First-principles data

Formula	Case	Theory	Remark	Result
a-In-Zn-O (cation ratio In:Zn = 1:1)	Zn atom (bonded to 4 O; 3.58 Å from the defect) at an O vacancy (charge +2; the missing O was bonded to 2 In and 2 Zn; nearest metals In at 2.1 Å, In at 2.2 Å, Zn at 2.4 Å, Zn at 2.7 Å and Zn at 3.3 Å)	LAK on r²SCAN geometries	such values missed their lab check; a learned potential made the glass	⁶⁷Zn quadrupole coupling C_Q (eQV_zz/h) 25.0 MHz
H2O* dissociation to OH* and H* on the Ru(10-15) surface with 1.8 preadsorbed EtCp ligands per nm²	1.69 nm² cell	harmonic transition-state theory on r²SCAN+rVV10//rev-vdW-DF2	the same calculation in rev-vdW-DF2 missed its lab check on clean surfaces' barriers; any barrier to entering the layer is left out	log10(reaction probability per collision from the gas) at 300 °C, site blocking by the layer ignored -0.3
a Ge dangling bond (backed by three Ge) with N in place of the Ge near the interface of GeO2 on Ge(001)	1.5 Å into the Ge from interface 2	TASK	one site in one model; the same calculation in HSE06 missed its lab check	(0/-1) charge transition level above the Ge VBM 0.72 eV
a-Ga-Zn-O (cation ratio Ga:Zn = 2:1)	Ga atom (bonded to 4 O; 3.48 Å from the defect) at interstitial H (charge +1; as a hydroxyl; nearest metals Ga at 2.3 Å, Ga at 2.5 Å, Ga at 2.5 Å, Ga at 2.7 Å and Zn at 2.8 Å)	r2SCAN meta-GGA	not checked against measurements; a learned potential made the glass; includes a lasting rearrangement of the glass; without the cell's charged background, about 0.2 eV higher per unit of positive charge; with the core hole its sign may differ	initial-state gallium 1s core-electron binding energy minus its mean value in the film without defects 0.19 eV; ΔE_B(Ga 1s, initial state) with respect to the same site in the defect-free cell -0.01 eV
carbon interstitial (C_i) in the vicinity of the SiO2–4H-SiC(11-20) interface	0.7 Å into the amorphous SiO2 from interface 2, bonded to 1 C + 1 O at charge +2, bonded to 1 C + 1 O + 1 Si at charge -2	HSE06 hybrid DFT	one site in one model; this method missed its lab check	Hubbard U of the defect level, U_eff, with q = +1 as the middle charge state -1.38 eV; Hubbard U of the defect level, U_eff, with q = 0 as the middle charge state 2.77 eV; Hubbard U of the defect level, U_eff, with q = -1 as the middle charge state 1.01 eV
RhF6 adsorbed on Rh(111) precovered with 6.0 NH per nm²	1.01 nm² cell	rev-vdW-DF2	the layer rearranges into a higher form than its reference, and a lower one may exist	nearest surface Rh distance from adsorbate F 2.11 Å; r_max(Rh–F), adsorbate-internal bonds 2.01 Å
hydroxylated β-Ga2O3(010), with 5.8 terminal OH and 5.8 bridging OH per nm²	reaction O-Ga(NMe2)2* + H2O → O-Ga(NMe2)(OH)* + HNMe2 (co-reactant's ligand exchange; following O-H* + Ga(NMe2)3 → O-Ga(NMe2)2* + HNMe2; the grafted Ga is bonded to one O and one OH of the surface), 1.37 nm² cell	r²SCAN+rVV10	not checked against measurements; other bonds change too	ΔE_rxn from the separated reactants to the separated products -0.02 eV; desorption energy of the gas-phase product 0.87 eV
Nb(110) + 26.1 F/nm² (adsorbed on the bare surface)	0.92 nm² cell	r²SCAN+rVV10	a rebuilt layer, which a real surface needn't reach; this method missed its lab check on level shifts	WF 5.46 eV; Δφ vs. the unmodified surface 0.77 eV
reaction H2* + F* → HF* + H* on Si-terminated ZrSi2(021) (axes c < a < b)	-	harmonic transition-state theory on rev-vdW-DF2	this method missed its lab check on barriers	log10(k_f/s⁻¹) at 200 °C, per site at unit coverages 1.2; log10(k_f/s⁻¹) at 300 °C, per site at unit coverages 3.2; log10(k_f/s⁻¹) at 400 °C, per site at unit coverages 4.7; common logarithm of the rate constant of the back reaction in s⁻¹ per site, at 300 °C and unit coverages 8.4
(111) face of bare platinum	ordered monolayer of the alkyne C20H38 (R-C≡CH → RCC* + ½ H2, R = octadecyl), 5 molecules per nm², 1 per cell	r²SCAN+rVV10 on rev-vdW-DF2 geometries	not checked against measurements	monolayer formation energy per molecule from the uncoated substrate and the vapor (negative values favorable) -2.99 eV; work function of the unfunctionalized surface 5.84 eV
clean Ta-terminated θ-TaN(0001)	ordered monolayer of the carboxylic acid C9H18O2 (R-COOH → RCOO* + ½ H2, R = octyl), 4.48 molecules per nm², 1 per cell	rev-vdW-DF2	this kind of calculation missed its lab check; a carboxylate has bent over, and binds through its carbon too	SAM thickness (uncoated surface's top atom to molecules' top atom, H atoms excluded) 9.8 Å
2×1-reconstructed Si0.5Ge0.5(100) surface, one Cl per dimer atom	etch step (*Ge)(*Si)SiCl2 + Cl2(g) → (*Ge)SiCl3 + *SiCl (Cl2 breaking the Si-Si back bond; once the site has reacted with 1 Cl2), 1.22 nm² cell	rev-vdW-DF2//r²SCAN+rVV10	not checked against measurements; includes the strain of a crowded layer; one random arrangement of the alloy	adsorption energy of the unreacted molecule (negative = exothermic) -0.18 eV; ΔE_rxn (separated reactants → product) -2.49 eV
parallel bilayer MoSi2N4, stacking halfway between AbBcBbA BcCaCcB and AbBcBbA CaAbAaC (sites lettered from the bottom, anions in capitals)	under a vertical pressure of 8 GPa, sites lettered from the bottom, anions in capitals	rev-vdW-DF2	not checked against measurements	energy (enthalpy) relative to AbBcBbA BcCaCcB stacking 38.05 meV per unit cell; vertical distance between the nearest atomic planes of adjacent layers 2.646 Å
bare (110)-oriented surface of rutile-structured SnO2	O atom (in C5HF6O2; bonded to C, and to Sn of the surface; one of 2 alike) of reacted hexafluoroacetylacetone (enol) (split into C5HF6O2 (on Sn) and H (on O)), coverage 0.78 per nm²	r²SCAN ΔSCF on r²SCAN+rVV10 geometries	not checked against measurements; other products may be lower	O 1s binding energy shift with respect to O bonded to C in Hhfac vapor -0.67 eV; initial-state part of the O 1s shift (relative to O bonded to C in gaseous Hhfac) 0.74 eV; final-state part of the O 1s core-level shift relative to O bonded to C in gas-phase Hhfac -1.41 eV
adsorbate-free hexagonal La2O3(0001)	O atom (bonded to Ru, and to La of the surface; one of 3 alike) of intact adsorbed RuO4, coverage 0.83 per nm²	HSE06 ΔSCF on r²SCAN+rVV10 geometries	not checked against measurements; a little less sure, as it converged slowly	O 1s core-electron binding energy shift (ΔCEBE) relative to O bound to Ru in an isolated RuO4 molecule -3.93 eV
In-Ga-Zn oxide (amorphous, 2:1:2 metal atomic ratio)	Zn atom (neighbours O at 1.90, 1.94 and 2.06 Å; H at 1.60 Å; nearest metal Ga at 2.93 Å; 1.6 Å from the defect) at interstitial H (charge -1; as H on metal; nearest metals Zn at 1.6 Å, Ga at 1.8 Å, In at 2.8 Å, In at 3.1 Å and In at 3.3 Å)	HSE06 on r²SCAN geometries	such values missed their lab check; a learned potential made the glass; usually not the lowest form at this charge; the sign means little, as η is near 1	⁶⁷Zn quadrupole coupling C_Q (eQV_zz/h) -22.4 MHz; EFG asymmetry parameter η 0.93